Within LAK + Boltzmann transport with a constant mean free path, epsilon-NiIn (r2SCAN structure) (remark: the same calculation in r2SCAN missed its lab check; so anisotropic that a polycrystal's value can lie far from the mean) is found to have an effective carrier density derived from the magnitude of the averaged Hall coefficient at 295 K of 1.16 ×10²² cm⁻³ and a carrier Hall mobility normalised to a mean free path of 1 nm at 295 K of 3.94 cm2/V·s.

Within r²SCAN+SOC + Boltzmann transport with a constant mean free path, AgO in P4₂/mmc (r2SCAN structure) (remark: the same calculation in r2SCAN missed its lab check) is found to have an effective carrier density derived from the magnitude of the averaged Hall coefficient at 295 K of 6.62 ×10²² cm⁻³ and a carrier Hall mobility normalised to a mean free path of 1 nm at 295 K of 0.529 cm2/V·s.

Within LAK + Boltzmann transport with a constant mean free path, Ti2Ni2In in P42/mnm (r2SCAN structure) (remark: the same calculation in r2SCAN missed its lab check; so anisotropic that a polycrystal's value can lie far from the mean) is found to have an effective carrier density derived from the magnitude of the averaged Hall coefficient at 295 K of 1.33 ×10²² cm⁻³ and a carrier Hall mobility normalised to a mean free path of 1 nm at 295 K of 2.91 cm2/V·s.

SrNi₅P₃ in Cmcm (r2SCAN structure, axes a < c < b) was studied in r²SCAN+SOC + Boltzmann transport with a constant mean free path (remark: the same calculation in r2SCAN missed its lab check), where its effective carrier density derived from the magnitude of the averaged Hall coefficient at 295 K equals 12.2 ×10²² cm⁻³ and its carrier Hall mobility normalised to a mean free path of 1 nm at 295 K equals 0.239 cm2/V·s.

B20 RhSi in P213 (r2SCAN structure) was studied in LAK + Boltzmann transport with a constant mean free path (remark: the same calculation in r2SCAN missed its lab check; the mean Hall coefficient's sign depends on the scattering that is assumed), where its effective carrier density derived from the magnitude of the averaged Hall coefficient at 295 K equals 7.68 ×10²² cm⁻³ and its carrier Hall mobility normalised to a mean free path of 1 nm at 295 K equals 0.105 cm2/V·s.

Within PBEsol + Boltzmann transport with a constant mean free path, Sr₂Pt₂Cd in Immm (r2SCAN structure, axes a < b < c) (remark: the same calculation in r2SCAN missed its lab check) is found to have an effective carrier density derived from the magnitude of the averaged Hall coefficient at 295 K of 11.4 ×10²² cm⁻³ and a carrier Hall mobility normalised to a mean free path of 1 nm at 295 K of 0.339 cm2/V·s.

Within PBEsol + Boltzmann transport with a constant mean free path, BaMgGe in P4/nmm (r2SCAN structure) (remark: the same calculation in r2SCAN missed its lab check; the mean Hall coefficient's sign depends on the scattering that is assumed; so anisotropic that a polycrystal's value can lie far from the mean) is found to have an effective carrier density derived from the magnitude of the averaged Hall coefficient at 295 K of 1.13 ×10²² cm⁻³ and a carrier Hall mobility normalised to a mean free path of 1 nm at 295 K of 0.466 cm2/V·s.

CaNi4B in P6/mmm (r2SCAN structure) was studied in HSE06 + Boltzmann transport with a constant mean free path (remark: the same calculation in r2SCAN missed its lab check), where its effective carrier density derived from the magnitude of the averaged Hall coefficient at 295 K equals 6.50 ×10²² cm⁻³ and its carrier Hall mobility normalised to a mean free path of 1 nm at 295 K equals 0.536 cm2/V·s.

MoNi₃ in Pmmn (r2SCAN structure, axes a < c < b) was studied in r²SCAN+SOC + Boltzmann transport with a constant mean free path (remark: the same calculation in r2SCAN missed its lab check; so anisotropic that a polycrystal's value can lie far from the mean), where its effective carrier density derived from the magnitude of the averaged Hall coefficient at 295 K equals 9.45 ×10²² cm⁻³ and its carrier Hall mobility normalised to a mean free path of 1 nm at 295 K equals 0.627 cm2/V·s.

Within PBEsol + Boltzmann transport with a constant mean free path, Mg₄Rh₇P₆ in Im3̄m (r2SCAN structure) (remark: the same calculation in r2SCAN missed its lab check) is found to have an effective carrier density derived from the magnitude of the averaged Hall coefficient at 295 K of 0.847 ×10²² cm⁻³ and a carrier Hall mobility normalised to a mean free path of 1 nm at 295 K of 2.56 cm2/V·s.

Within r²SCAN+SOC + Boltzmann transport with a constant mean free path, YRe2 in P63/mmc (r2SCAN structure) (remark: the same calculation in r2SCAN missed its lab check; the mean Hall coefficient's sign depends on the scattering that is assumed) is found to have an effective carrier density derived from the magnitude of the averaged Hall coefficient at 295 K of 14.4 ×10²² cm⁻³ and a carrier Hall mobility normalised to a mean free path of 1 nm at 295 K of 0.288 cm2/V·s.

Within LAK + Boltzmann transport with a constant mean free path, Nb₂Be₁₇ in R3̄m (r2SCAN structure) (remark: the same calculation in r2SCAN missed its lab check) is found to have an effective carrier density derived from the magnitude of the averaged Hall coefficient at 295 K of 2.08 ×10²² cm⁻³ and a carrier Hall mobility normalised to a mean free path of 1 nm at 295 K of 1.97 cm2/V·s.

Within r²SCAN+SOC + Boltzmann transport with a constant mean free path, SrSi2 in P4332 (r2SCAN structure) (remark: the same calculation in r2SCAN missed its lab check; its Fermi surface is small, so slight doping could change this greatly; it has a gap, or nearly one, in some functional, so may be no metal) is found to have an effective carrier density derived from the magnitude of the averaged Hall coefficient at 295 K of 0.0265 ×10²² cm⁻³ and a carrier Hall mobility normalised to a mean free path of 1 nm at 295 K of 8.54 cm2/V·s.

YB₄ in P4/mbm (r2SCAN structure) was studied in HSE06 + Boltzmann transport with a constant mean free path (remark: the same calculation in r2SCAN missed its lab check; so anisotropic that a polycrystal's value can lie far from the mean), where its effective carrier density derived from the magnitude of the averaged Hall coefficient at 295 K equals 0.981 ×10²² cm⁻³ and its carrier Hall mobility normalised to a mean free path of 1 nm at 295 K equals 1.99 cm2/V·s.

SrHg₃ in P6₃/mmc (r2SCAN structure) was studied in PBEsol + Boltzmann transport with a constant mean free path (remark: the same calculation in r2SCAN missed its lab check), where its effective carrier density derived from the magnitude of the averaged Hall coefficient at 295 K equals 3.70 ×10²² cm⁻³ and its carrier Hall mobility normalised to a mean free path of 1 nm at 295 K equals 1.22 cm2/V·s.

HfGa₂ in I4₁/amd (r2SCAN structure) was studied in r²SCAN + Boltzmann transport with a constant mean free path (remark: this method missed its lab check; the bands' parts of the mean Hall coefficient nearly cancel, so unequal scattering could change even its sign), where its effective carrier density derived from the magnitude of the averaged Hall coefficient at 295 K equals 5.34 ×10²² cm⁻³ and its carrier Hall mobility normalised to a mean free path of 1 nm at 295 K equals 0.648 cm2/V·s.

Within PBEsol + Boltzmann transport with a constant mean free path, Nb₅Ge₃B in P6₃/mcm (r2SCAN structure) (remark: the same calculation in r2SCAN missed its lab check) is found to have an effective carrier density derived from the magnitude of the averaged Hall coefficient at 295 K of 20.9 ×10²² cm⁻³ and a carrier Hall mobility normalised to a mean free path of 1 nm at 295 K of 0.188 cm2/V·s.

Within LAK + Boltzmann transport with a constant mean free path, YAgSb2 in P4/nmm (r2SCAN structure) (remark: the same calculation in r2SCAN missed its lab check; may not be converged; so anisotropic that a polycrystal's value can lie far from the mean) is found to have an effective carrier density derived from the magnitude of the averaged Hall coefficient at 295 K of 3.51 ×10²² cm⁻³ and a carrier Hall mobility normalised to a mean free path of 1 nm at 295 K of 0.731 cm2/V·s.

Within r²SCAN + Boltzmann transport with a constant mean free path, CsCl-type LiHg in Pm3̄m (r2SCAN structure) (remark: this method missed its lab check) is found to have an effective carrier density derived from the magnitude of the averaged Hall coefficient at 295 K of 9.74 ×10²² cm⁻³ and a carrier Hall mobility normalised to a mean free path of 1 nm at 295 K of 0.701 cm2/V·s.

SrIn₃ in P6₃/mmc (r2SCAN structure) was studied in r²SCAN+SOC + Boltzmann transport with a constant mean free path (remark: the same calculation in r2SCAN missed its lab check), where its effective carrier density derived from the magnitude of the averaged Hall coefficient at 295 K equals 1.72 ×10²² cm⁻³ and its carrier Hall mobility normalised to a mean free path of 1 nm at 295 K equals 2.51 cm2/V·s.

Within r²SCAN + Boltzmann transport with a constant mean free path, FeB-type YPt in Pnma (r2SCAN structure, axes b < c < a) (remark: this method missed its lab check; the bands' parts of the mean Hall coefficient nearly cancel, so unequal scattering could change even its sign) is found to have an effective carrier density derived from the magnitude of the averaged Hall coefficient at 295 K of 37.8 ×10²² cm⁻³ and a carrier Hall mobility normalised to a mean free path of 1 nm at 295 K of 0.101 cm2/V·s.

Within PBEsol + Boltzmann transport with a constant mean free path, Lu7Te in Cmcm (r2SCAN structure, axes a < b < c) (remark: the same calculation in r2SCAN missed its lab check; a lower, magnetic state may exist; so anisotropic that a polycrystal's value can lie far from the mean) is found to have an effective carrier density derived from the magnitude of the averaged Hall coefficient at 295 K of 0.623 ×10²² cm⁻³ and a carrier Hall mobility normalised to a mean free path of 1 nm at 295 K of 3.63 cm2/V·s.

Within r²SCAN + Boltzmann transport with a constant mean free path, Rh₃Se₈ in R3̄ (r2SCAN structure) (remark: this method missed its lab check; so anisotropic that a polycrystal's value can lie far from the mean) is found to have an effective carrier density derived from the magnitude of the averaged Hall coefficient at 295 K of 0.391 ×10²² cm⁻³ and a carrier Hall mobility normalised to a mean free path of 1 nm at 295 K of 4.35 cm2/V·s.

CaZn₅ in P6/mmm (r2SCAN structure) was studied in r²SCAN + Boltzmann transport with a constant mean free path (remark: this method missed its lab check), where its effective carrier density derived from the magnitude of the averaged Hall coefficient at 295 K equals 4.78 ×10²² cm⁻³ and its carrier Hall mobility normalised to a mean free path of 1 nm at 295 K equals 1.09 cm2/V·s.

Pt3Ga7 in Im-3m (r2SCAN structure) was studied in r²SCAN+SOC + Boltzmann transport with a constant mean free path (remark: the same calculation in r2SCAN missed its lab check; the mean Hall coefficient's sign depends on the scattering that is assumed), where its effective carrier density derived from the magnitude of the averaged Hall coefficient at 295 K equals 2.42 ×10²² cm⁻³ and its carrier Hall mobility normalised to a mean free path of 1 nm at 295 K equals 1.41 cm2/V·s.

Within LAK + Boltzmann transport with a constant mean free path, D024 TiPd₃ (r2SCAN structure) (remark: the same calculation in r2SCAN missed its lab check) is found to have an effective carrier density derived from the magnitude of the averaged Hall coefficient at 295 K of 0.973 ×10²² cm⁻³ and a carrier Hall mobility normalised to a mean free path of 1 nm at 295 K of 1.86 cm2/V·s.

CsHg₂ in Imma (r2SCAN structure, axes a < b < c) was studied in HSE06 + Boltzmann transport with a constant mean free path (remark: the same calculation in r2SCAN missed its lab check), where its effective carrier density derived from the magnitude of the averaged Hall coefficient at 295 K equals 10.9 ×10²² cm⁻³ and its carrier Hall mobility normalised to a mean free path of 1 nm at 295 K equals 0.192 cm2/V·s.

SrAu₂Si₂ in I4/mmm (r2SCAN structure) was studied in r²SCAN + Boltzmann transport with a constant mean free path (remark: this method missed its lab check; the bands' parts of the mean Hall coefficient nearly cancel, so unequal scattering could change even its sign), where its effective carrier density derived from the magnitude of the averaged Hall coefficient at 295 K equals 38.6 ×10²² cm⁻³ and its carrier Hall mobility normalised to a mean free path of 1 nm at 295 K equals 0.114 cm2/V·s.

Within r²SCAN+SOC + Boltzmann transport with a constant mean free path, Li₂PtSb in F4̄3m (r2SCAN structure) (remark: the same calculation in r2SCAN missed its lab check) is found to have an effective carrier density derived from the magnitude of the averaged Hall coefficient at 295 K of 2.23 ×10²² cm⁻³ and a carrier Hall mobility normalised to a mean free path of 1 nm at 295 K of 2.28 cm2/V·s.

ScOsB₂ in Pnma (r2SCAN structure, axes b < a < c) was studied in PBEsol + Boltzmann transport with a constant mean free path (remark: the same calculation in r2SCAN missed its lab check), where its effective carrier density derived from the magnitude of the averaged Hall coefficient at 295 K equals 2.08 ×10²² cm⁻³ and its carrier Hall mobility normalised to a mean free path of 1 nm at 295 K equals 1.03 cm2/V·s.

Mg₂Rh in I4/mmm (r2SCAN structure) was studied in r²SCAN+SOC + Boltzmann transport with a constant mean free path (remark: the same calculation in r2SCAN missed its lab check), where its effective carrier density derived from the magnitude of the averaged Hall coefficient at 295 K equals 3.88 ×10²² cm⁻³ and its carrier Hall mobility normalised to a mean free path of 1 nm at 295 K equals 1.22 cm2/V·s.

HfRh₃ in Pm3̄m (r2SCAN structure) was studied in r²SCAN+SOC + Boltzmann transport with a constant mean free path (remark: the same calculation in r2SCAN missed its lab check), where its effective carrier density derived from the magnitude of the averaged Hall coefficient at 295 K equals 4.43 ×10²² cm⁻³ and its carrier Hall mobility normalised to a mean free path of 1 nm at 295 K equals 1.88 cm2/V·s.